Computed values

Task: estimate the r²SCAN+rVV10 result for Co1 Ge2 Zr3 (space group Pnma) (remark: doubtful: it includes the strain energy of another functional's geometry).
Answer: heat of formation -0.76 eV/atom

Q: What does PBEsol give for Cr1 N5 Nb4 (space group I4/m)?
A: The density of states within about 0.2 eV of the Fermi energy is 0.437 states/eV per atom, the spin polarization ratio near the Fermi energy is 20.70 %, the isotropic shear modulus μ (Hill approximation) is 117.5 GPa, the VRH-averaged elastic modulus E is 313.9 GPa, the C11 is 468.9 GPa and the C12 is 271.4 GPa.

Task: estimate the PBEsol result for Sc2CrF8 (space group C2/m).
Answer: max. atomic spin moment ms 3.180 μ_B

Task: estimate the r2SCAN result for a zinc-for-magnesium substitution (site 3 of 3) in Ca2 La1 Mg9 (space group C2/m) (on 1 of 27 sublattice sites).
Answer: substitution energy E_sub -0.16 eV

Q: What does r²SCAN+D3(BJ) give for SrCa2In2Ge (space group Cmcm)?
A: The density of states within about 0.4 eV of the Fermi energy is 0.410 states/eV per atom.

Task: estimate the PET-OMat-S (machine-learned potential) result for Ir substituting for In in In2S3 (space group R-3c) (1 in 12).
Answer: substitution energy E_sub 0.68 eV

Task: estimate the LDA result for a Cu1 P1 S1(010) slab (space group Pnma) (3.5 Å thick) (remark: doubtful: it includes the strain energy of another functional's geometry).
Answer: surface energy γ 0.57 J/m2

Q: What does HSE06+D3(BJ) give for a sheet of InGaSSe2 (space group R3m) (1 layer) (remark: doubtful)?
A: The CBM depth below vacuum is 3.82 eV.

Q: What does r²SCAN+rVV10 give for a neutral vacancy on the iron sublattice (site 1 of 4) in Fe15 Ni1 (space group Pm-3m) (32 atoms per supercell)?
A: The density of states within about 0.4 eV of the Fermi energy is 0.652 states/eV per atom, the spin polarization ratio near the Fermi energy is -57.74 % and the max. atomic spin moment ms is 2.945 μ_B.

Task: estimate the TM result for a Cr1 Ti2 Zn1(110) slab (space group P4/mmm) (10.8 Å thick).
Answer: density of states within about 0.2 eV of the Fermi energy 1.267 states/eV per atom

Task: estimate the PBEsol result for a neutral copper antisite on the platinum site in Co3 Cu4 Pt1 (space group P2/m) (32-atom supercell, referenced to the pure elements).
Answer: formation energy 0.27 eV

Task: estimate the PBEsol result for C substituting for N (site 1 of 3) in InAl5N3P3 (space group P3m1) (1 in 12) (remark: doubtful).
Answer: substitution energy E_sub 1.82 eV

Q: What does vdW-DF3-opt1 give for a Mg1 Ni1 O3(001) slab (space group Pnma) (9.7 Å thick)?
A: The ionization potential (IP) is 6.20 eV.

Q: What does WC give for a Bi1 Cs1 Na2(110) slab (space group Fm-3m) (11.5 Å thick) (remark: doubtful: it includes the strain energy of another functional's geometry)?
A: The surface energy γ is 0.17 J/m2.

Task: estimate the PBEsol result for Te substituting for Se (next to 1 Mn, 1 Nb and 2 V) in NbVMnSe4 (space group P1) (1 in 16).
Answer: cell length a 6.811 angstrom, unit-cell parameter b 6.951 angstrom, c-axis length 7.087 angstrom, average of the 4 shortest interatomic distances from the doping site 2.655 angstrom and relative change in mean atomic volume 1.542 %

Task: estimate the r²SCAN+D3(BJ) result for a neutral scandium antisite on the molybdenum site in Mo1 O6 Sc2 (space group P42/mnm) (36 atoms per supercell).
Answer: total spin magnetic moment of the cell 2.945 μ_B and max. atomic spin moment ms 0.498 μ_B

Q: What does rVV10 give for Si4Se3S (space group C2)?
A: The mean atomic volume is 25.8 Å³/atom.

Q: What does r2SCAN give for the (0001) surface of NbMo6 (space group R-3m) (12.7 Å film)?
A: The mean NN distance is 2.648 angstrom, the film thickness measured between the outermost atomic centers is 11.44 angstrom and the minimum interatomic distance is 2.511 angstrom.

Q: What does HISS give for the (100) surface of CdZn2STe2 (space group I-4m2) (6.3 Å film)?
A: The theoretical direct band gap is 2.293 eV.

Q: What does r²SCAN+rVV10 give for a neutral silver antisite on the scandium site in Ag1 Ga1 Sc2 (space group Fm-3m) (32 atoms per supercell)?
A: The density of states within about 0.4 eV of the Fermi energy is 0.660 states/eV per atom.

Task: estimate the PBEsol result for Al1 F6 In2 (space group C2/m).
Answer: density of states within about 0.4 eV of the Fermi energy 0.060 states/eV per atom

Task: estimate the r2SCAN result for a vanadium-for-tin substitution in Gd2 O7 Sn2 (space group Fd-3m) (on 1 of 8 sublattice sites).
Answer: total spin magnetic moment of the cell 57 μ_B and max. atomic spin moment ms 6.751 μ_B

Q: What does MS1 give for a tantalum-for-titanium substitution in Co2 Ir2 Ti1 Zn2 Zr1 (space group P-4m2) (on 1 of 4 sublattice sites) (remark: doubtful: the average over energy may be far from the value at the Fermi level itself, and can even change the other way)?
A: The density of states within about 0.4 eV of the Fermi energy is 0.444 states/eV per atom.

Task: estimate the r2SCAN result for a neutral tungsten antisite on the beryllium site (site 2 of 2) in C14 Be2W (space group P63/mmc) (supercell of 36 atoms, under beryllium-rich conditions).
Answer: formation energy 4.81 eV